ordered In0.25Ga0.75P0.25As0.75 (space group Amm2) by PBEsol (remark: doubtful: the gap is so narrow that the bands may be crossed or inverted) -> calculated band gap 0.04 eV